Simulation summary

[r2SCAN+U] KCeCr₂O₈ (space group No. 164): saturation magnetization = 0.053 T
[r2SCAN+U] CuTa₂O₆ (space group No. 47): saturation magnetization = 0.055 T
[r2SCAN+U] Cu₃Mo₂O₈(OH)₂ (space group No. 2): saturation magnetization = 0.17 T
[r2SCAN+U] Cu₂MnSbO₄ (space group No. 164): saturation magnetization = 0.42 T, DOS spin polarization at EF = 78 %